With revTPSS, we obtain for ordered NiGe0.25Si0.75 [R3, No. 146] a density of states within about 0.4 eV of the Fermi energy of 0.381 states/eV per atom.

Calculations on a neutral Ni-on-Pt antisite in L12 NiPt3 [Pm-3m] (32-atom cell) with PBEsol yield a density of states within about 0.4 eV of the Fermi energy of 1.478 states/eV per atom, a degree of spin polarisation around EF of -29.66 %, a total spin moment ms of the cell of 9.506 μB and a highest spin moment of any atom of 0.715 μB.

Calculations on a copper dopant on an iron site (Cu_Fe) (site 3 of 3) in Fe5Co [P-3m1, No. 164] (20% Cu doping, in-plane biaxial strain of -0.8%, (0001) orientation (pseudocubic {111})) with r2SCAN yield a density of states within about 0.4 eV of the Fermi energy of 0.770 states/eV per atom, a degree of spin polarisation around EF of -65.22 %, a total spin moment ms of the cell of 12.62 μB and a highest spin moment of any atom of 2.789 μB.

Calculations on MgTaReZn [F-43m, No. 216] with PBEsol yield a density of states within about 0.4 eV of the Fermi energy of 0.555 states/eV per atom.

With PBEsol, we obtain for ZrWN2 [P-6m2] a density of states within about 0.4 eV of the Fermi energy of 0.377 states/eV per atom.

Calculations on Zr3WMo2N6 [P1, No. 1] with r2SCAN yield a density of states within about 0.4 eV of the Fermi energy of 0.250 states/eV per atom.

With LDA, we obtain for Ta substituting for Nb in NbW2CN2 [P3m1] (1 in 4) a density of states within about 0.4 eV of the Fermi energy of 0.291 states/eV per atom.

Calculations on V substituting for W in ZrW2 [Fd-3m] (1 in 16) with PBE yield a density of states within about 0.4 eV of the Fermi energy of 0.547 states/eV per atom.

Calculations on a magnesium dopant on a gold site (Mg_Au) (next to 8 Cu and 4 Pd) in PdAu2Cu5 [P4/mmm, No. 123] (site fraction 1/8) with r2SCAN yield a density of states within about 0.4 eV of the Fermi energy of 0.272 states/eV per atom.

With PBEsol, we obtain for ordered Zr0.4Ti0.6N [R-3m, No. 166] a density of states within about 0.4 eV of the Fermi energy of 0.381 states/eV per atom.

With PBE+D3(BJ), we obtain for Pb substituting for Bi in BiTaS4 [P-6m2] (1 in 4) a density of states within about 0.4 eV of the Fermi energy of 0.647 states/eV per atom.

Calculations on ordered Ti0.5Hf0.5WSi2 [Pmm2, No. 25] with LDA yield a density of states within about 0.4 eV of the Fermi energy of 0.494 states/eV per atom.

Calculations on rock-salt gallium telluride [Fm-3m, No. 225] with PBE+D3 yield a density of states within about 0.4 eV of the Fermi energy of 0.351 states/eV per atom.

With r2SCAN, we obtain for a neutral O vacancy (site 4 of 4) in Ca3ZnCu2O6 [P2/m] (24-atom cell) (remark: doubtful: the average over energy may be far from the value at the Fermi level itself, and can even change the other way) a density of states within about 0.4 eV of the Fermi energy of 0.089 states/eV per atom.

Calculations on Ta2CN [Imm2, No. 44] with SCAN yield a density of states within about 0.4 eV of the Fermi energy of 0.463 states/eV per atom.

Calculations on a nitrogen dopant on a carbon site (N_C) (next to 1 Nb and 3 Si) in NbSiC2 [P63mc, No. 186] (site fraction 1/16) with r2SCAN yield a density of states within about 0.4 eV of the Fermi energy of 0.419 states/eV per atom.

With PBE, we obtain for a neutral hafnium-on-osmium antisite (Hf_Os) in HfOs [R-3m, No. 166] (+2% biaxial strain in the (111) plane, 32-atom supercell) a density of states within about 0.4 eV of the Fermi energy of 0.369 states/eV per atom.

Calculations on a nitrogen dopant on a germanium site (N_Ge) in Si4GeC3 [P-43m, No. 215] (12.5% N doping) with PBE+D3(BJ) yield a density of states within about 0.4 eV of the Fermi energy of 0.057 states/eV per atom.

Calculations on a neutral carbon self-interstitial (C_i) in Sn2Si4C5Ge [Cm, No. 8] (simulation box of 36 atoms) with PBEsol yield a density of states within about 0.4 eV of the Fermi energy of 0.110 states/eV per atom.

With PBE, we obtain for a germanium dopant on an indium site (Ge_In) (site 5 of 6) in In6Al2N7As [Cm, No. 8] (site fraction 1/12) a density of states within about 0.4 eV of the Fermi energy of 0.109 states/eV per atom.

Calculations on FeN (iron mononitride) [I-4m2, No. 119] (biaxially strained by +2.4% in the (001) plane) with LDA yield a density of states within about 0.4 eV of the Fermi energy of 0.664 states/eV per atom.

With r2SCAN+D3(BJ), we obtain for Ti3S5Se [P3m1, No. 156] a density of states within about 0.4 eV of the Fermi energy of 0.150 states/eV per atom.

Calculations on ZnHf2N3I [P4/mmm, No. 123] with PW91 (remark: doubtful) yield a density of states within about 0.4 eV of the Fermi energy of 0.210 states/eV per atom.

With PBEsol, we obtain for a neutral vacancy on the niobium sublattice (V_Nb) (next to 12 Co and 4 Nb) in TiNb3Co8 [P-4m2, No. 115] (simulation box of 24 atoms) a density of states within about 0.4 eV of the Fermi energy of 1.415 states/eV per atom.

Calculations on a neutral N vacancy (next to 3 Hf and 3 Zr) in HfZrN2 [P-3m1] (32-atom cell) with PBEsol yield a density of states within about 0.4 eV of the Fermi energy of 0.302 states/eV per atom.

Calculations on TaVC [P3m1] with LDA yield a density of states within about 0.4 eV of the Fermi energy of 0.533 states/eV per atom.

Calculations on Ti3WSi8 [Pm, No. 6] with PBE yield a density of states within about 0.4 eV of the Fermi energy of 0.423 states/eV per atom.

Calculations on Hf6O [P-31c, No. 163] with AM05 yield a density of states within about 0.4 eV of the Fermi energy of 0.597 states/eV per atom.

Calculations on YNi4B [P6/mmm] with PBE yield a density of states within about 0.4 eV of the Fermi energy of 0.561 states/eV per atom.

Calculations on a neutral Nb vacancy in NbSiAs [P4/nmm] (24-atom cell) with LAK yield a density of states within about 0.4 eV of the Fermi energy of 0.240 states/eV per atom.

With LDA, we obtain for B31 nickel monosilicide a density of states within about 0.4 eV of the Fermi energy of 0.289 states/eV per atom.

Calculations on a bismuth dopant on a germanium site (Bi_Ge) (site 5 of 6) in Ge6SiC [P3m1, No. 156] (site fraction 1/24) with PBE yield a density of states within about 0.4 eV of the Fermi energy of 0.145 states/eV per atom.